At the r2SCAN meta-GGA level, a (110)-oriented surface of As2InO8Sc [I-4m2] (terminated by 2 O over ScAs, from the bulk band edges) shows an ionization potential of 8.69 eV.
At the r²SCAN+U level, a (0001)-oriented surface of F6NiPb [R-3] (terminated by half a layer of Ni over 3 F, from the bulk band edges) shows an ionization potential of 9.56 eV.
At the r2SCAN meta-GGA level, the (100) surface of BaCa2Si3O9 [P-1] (ending in O over O and O, from the bulk band edges) shows an ionization potential of 6.20 eV.
According to r²SCAN+U, a (001)-oriented surface of Mn2O7Sr3 [I4/mmm] (terminated by O over Sr, from the bulk band edges) has an ionization potential of 3.65 eV.
At the r²SCAN+U level, the (11-20) surface of SrCoRuO6 [P312] (ending in 2 O over O, from the bulk band edges) shows an ionization potential of 6.35 eV.
According to r2SCAN meta-GGA, a (101)-oriented surface of O3ScY [Ibca] (terminated by YO2 over O, from the bulk band edges) has an ionization potential of 5.43 eV.
According to HSE06 hybrid DFT, a (010)-oriented surface of IrLiO6Sr3 [C2/c] (terminated by 2 Sr over 2 O, from the bulk band edges) has an ionization potential of 3.26 eV.
At the HSE06 hybrid DFT level, the (010) surface of SrSiN2 [P21/c] (ending in Sr over N, from the bulk band edges) shows an ionization potential of 4.28 eV.
According to HSE06 hybrid DFT, a (100)-oriented surface of In2O3Ti [Pnma] (terminated by O over O and In, from the bulk band edges) has an ionization potential of 5.05 eV.
According to HSE06 hybrid DFT, a (001)-oriented surface of GdS3Sc [Pnma] (terminated by 2 S over S, from the bulk band edges) has an ionization potential of 6.28 eV.
According to r2SCAN meta-GGA, a (100)-oriented surface of CuAu-ordered AsGa2P (terminated by GaAs over GaP, from the bulk band edges) has an ionization potential of 5.26 eV.
At the HSE06 hybrid DFT level, the (100) surface of Mg3ZnO4 [Pm-3m] (ending in Mg2O2 over MgZnO2, from the bulk band edges) shows an ionization potential of 5.21 eV.
According to HSE06 hybrid DFT, a (001)-oriented surface of O3SrV [P21/m] (terminated by O over Sr, from the bulk band edges) has an ionization potential of 4.69 eV.
According to HSE06 hybrid DFT, a (010)-oriented surface of Sc2Te3 [Immm] (terminated by Sc2Te3 over Sc2Te3, from the bulk band edges) has an ionization potential of 4.87 eV.
At the r²SCAN+rVV10 level, a (01-12)-oriented surface of LaScSe6Y2 [R3] (terminated by 2 Se over La, from the bulk band edges) shows an ionization potential of 5.50 eV.
At the r²SCAN+U level, a (100)-oriented surface of NiO11P4 [P21/c] (terminated by O over P, from the bulk band edges) shows an ionization potential of 8.98 eV.